Q: What does r2SCAN give for BaAc2PtO5 [P4/mbm]?
A: The electron eff. mass (ab plane) is 0.64 m_e and the electron m* (∥ c) is 1.2 m_e.

Task: estimate the r²SCAN+U+rVV10 result for NiMn5Br12 [C2/m].
Answer: electron effective mass along a 25 m_e and electron effective mass along b 25 m_e